DFT results

According to PBEsol on rescaled r2SCAN geometries, an interstitial sulfur atom in titanium (P6_3/mmc) (in equilibrium with H2S and H2 at 1 bar each, compound phases excluded) (remark: not checked against measurements; beyond the dilute limit, so only a formal value) has a log10 of the sulfur solubility (atoms per host atom) at 100 °C of 21.5, a log10 of the sulfur solubility (atoms per host atom) at 400 °C of 10.6 and a log10 of the sulfur solubility (atoms per host atom) at 800 °C of 5.7.
At the RPBE on rescaled r2SCAN geometries level, S bound to a monovacancy in tantalum (P4_2/mnm) (lowest-energy Ta site, thermal-equilibrium vacancies, p(H2S) = p(H2) = 1 bar, no compound formed) (remark: not checked against measurements) shows a log10 of the sulfur solubility (atoms per host atom) at 100 °C of -2.9, a log10 of the sulfur solubility (atoms per host atom) at 400 °C of -3.0 and a log10 of the sulfur solubility (atoms per host atom) at 800 °C of -2.9.